CrNi8Si2 (chromium nickel silicide) (Immm, orthorhombic) / r²SCAN / maximum magnetic moment on an individual atom: 2.29 μ_B / saturation magnetisation μ_0M_s: 0.00 T / magnitude of the spin polarization at the Fermi level: 0.00 % / ferromagnetic stabilization energy relative to the lowest competing magnetic order: -18 meV per magnetic atom
ScVAsSe2 (P21/m) / r2SCAN+rVV10 / maximum magnetic moment on an individual atom: 1.18 μ_B / saturation magnetisation μ_0M_s: 0.00 T / ferromagnetic stabilization energy relative to the lowest competing magnetic order: -2 meV per magnetic atom
Os2VGe (osmium vanadium germanide) (Fm-3m, cubic) / r²SCAN / bulk modulus B: 292 GPa
FeAlB4 (iron aluminum boride) (P6/mmm, hexagonal) / r²SCAN / heat of formation: -0.06 eV atom⁻¹
YMn2SnSi (I4mm) / r²SCAN / volume: 19.3 Å3/atom
IrTaO5 (iridium tantalum oxide) (Cmmm, orthorhombic) / r2SCAN+rVV10 / volume: 11.7 Å3/atom
intermetallic Fe2Ni2Ir (P-4m2, tetragonal) / r²SCAN / volume: 11.9 Å3/atom
Mn2Te2Se (P-1, triclinic) / r2SCAN+rVV10 / net magnetization: 0.00 Bohr magnetons per atom
Pb2ScSbO6 (R3, rhombohedral) / r²SCAN / net magnetization: 0.00 Bohr magnetons per atom
SrCaHf2O6 (strontium calcium hafnium oxide) (Pmc21, orthorhombic) / r²SCAN / volume: 13.2 Å3/atom
C3Sb5As (P-3, trigonal) / r2SCAN+rVV10 / volumetric mass density: 5.88 g cm⁻³
intermetallic ZrCoPd2 (Pbcm, orthorhombic) / r²SCAN / maximum magnetic moment on an individual atom: 1.82 μ_B / saturation magnetisation μ_0M_s: 0.00 T / magnitude of the spin polarization at the Fermi level: 0.00 % / ferromagnetic stabilization energy relative to the lowest competing magnetic order: -10 meV per magnetic atom